Simulation summary

1. cubic cesium trichlorogermanate: DFT-PBE electron effective mass m* 0.14 m0
2. InGa₂AlO₆ (Cm), under biaxial strain of +1.6% in the (001) plane, other dimensions fixed: DFT-PBEsol electron effective mass m* 0.24 m0
3. Hf3S4Se2 (P-3m1), P-3m1 order with 33% unlike pairs: PBE+D3(BJ) electron effective mass m* 0.55 m0
4. CsRb₃Se₆ (Cm): DFT (LDA) electron effective mass m* 0.52 m0
5. corundum-type diindium trioxide (R-3c), (0001) in-plane biaxial strain of +1.2%: DFT-PBEsol electron effective mass m* 0.12 m0; vs observed: unstrained In2O3 (Ia-3): electron mass = 0.3 m_e (crystalline)
6. K₆ZnTe₄ (P6₃mc): DFT (r2SCAN) electron effective mass m* 0.31 m0
7. Cs₂PtH₃F₃ (Fmm2): DFT (r2SCAN) electron effective mass m* 1.61 m0
8. Al₄HfTiO₁₀ (Amm2), (001) in-plane biaxial strain of +2.4%: LAK electron effective mass m* 3.83 m0
9. HgZn₃S₄ (P3m1), (0001) in-plane biaxial strain of -1.5%: DFT (LDA) electron effective mass m* 0.11 m0
10. SnGeSiN4 (Pm), +4.5% biaxial strain in the (100) plane: rSCAN electron effective mass m* 0.23 m0
11. Na2AlInSi4O12 (C2), +2.4% biaxial strain in the (001) plane: mBJ electron effective mass m* 0.55 m0
12. Ga₂AlPAs₂ (I-4m2): DFT-PBEsol electron effective mass m* 0.08 m0
13. MgZnO₂ (P4/mmm), uniaxial strain ∥ [100]: +1%: DFT (LDA) electron effective mass m* 0.25 m0
14. ZrTi₃O₈ (C222), under biaxial strain of +2.4% in the (100) plane, other dimensions fixed: GFN1-xTB (tight binding) (remark: doubtful) electron effective mass m* 1.42 m0
15. La₃Ti₂N₃O₄ (I-4m2): LAK electron effective mass m* 0.54 m0
16. La₂ScAlO₆ (P-6m2): DFT-PBEsol electron effective mass m* 0.99 m0